Calculated properties

[HSE06] Zn7CdSe8 (F-43m), Se antisite on the Cd site (remark: further charges may be stable): transition level above valence band (+2/+1) = 0.32 eV, transition level below conduction band (+2/+1) = 1.90 eV, transition level above valence band (+1/0) = 0.71 eV, transition level below conduction band (+1/0) = 1.51 eV, transition level above valence band (0/-2) = 1.93 eV, transition level below conduction band (0/-2) = 0.29 eV
[r²SCAN] baddeleyite (ZrO2), Zr-site Sr paired with the F interstitial (remark: Sr_Zr–F_i(0) can rearrange into a lower defect; the host may rearrange around Sr_Zr–F_i(0); Sr_Zr–F_i(-1) can rearrange into a lower defect; the host may rearrange around Sr_Zr–F_i(-1); Sr_Zr–F_i can rearrange into a lower defect): transition level above valence band (0/-1) = 0.14 eV
[r²SCAN] cubic Y2O3, O-site N paired with O-site N: transition level above valence band (+3/+2) = 0.81 eV, transition level above valence band (+2/+1) = 2.25 eV, transition level above valence band (+1/-2) = 2.43 eV
[r²SCAN] zinc-blende GaAs (F-43m), O on As's site next to a vacancy of Ga: transition level above valence band (0/-1) = 0.10 eV, transition level above valence band (-1/-2) = 0.33 eV
[HSE06] 10H-ZnS, native Zn interstitial (remark: further charges may be stable): transition level above valence band (+2/+1) = 2.35 eV, transition level below conduction band (+2/+1) = 1.03 eV, transition level above valence band (+1/0) = 2.48 eV, transition level below conduction band (+1/0) = 0.90 eV
[r2SCAN with HSE06 band edges] defect chalcopyrite Al2HgSe4, Al-site Mg, Wyckoff 2c, x = 0, y = 0.5, z = 0.25: transition level above valence band (0/-1) = 0.66 eV, transition level below conduction band (0/-1) = 1.75 eV
[DD-RSH-CAM] Bi2CaO4 (C2/m), Bi antisite on the Ca site: transition level above valence band (+3/+1) = 1.69 eV, transition level below conduction band (+3/+1) = 2.11 eV
[r2SCAN with HSE06 band edges] β-Ga2O3 (C2/m), Ag interstitial: transition level above valence band (+3/+2) = 0.49 eV, transition level below conduction band (+3/+2) = 3.69 eV, transition level above valence band (+2/+1) = 1.16 eV, transition level below conduction band (+2/+1) = 3.02 eV, transition level below conduction band (+1/0) = 0.03 eV
[HSE06] rhombohedral LaOF (R-3m), La-site Mg (remark: further charges may be stable): transition level above valence band (0/-1) = 0.76 eV, transition level below conduction band (0/-1) = 5.09 eV
[r2SCAN with HSE06 band edges] ZrSrF6 (Cmme), Zr-site Cr: transition level above valence band (+2/+1) = 1.03 eV, transition level below conduction band (+2/+1) = 7.69 eV, transition level above valence band (+1/0) = 2.04 eV, transition level below conduction band (+1/0) = 6.68 eV, transition level above valence band (0/-1) = 3.80 eV, transition level below conduction band (0/-1) = 4.92 eV
[HSE06] Al3BC3 (P63cm), Si on B's site, site 4b at 1/3 2/3 0.26 (remark: further charges may be stable): transition level above valence band (+1/-1) = 1.03 eV, transition level below conduction band (+1/-1) = 1.55 eV, transition level above valence band (-1/-3) = 2.17 eV, transition level below conduction band (-1/-3) = 0.41 eV
[r2SCAN+rVV10 with HSE06 band edges] ScI3 (R-3), Zn on Sc's site (remark: further charges may be stable): transition level above valence band (0/-1) = 0.78 eV, transition level below conduction band (0/-1) = 2.26 eV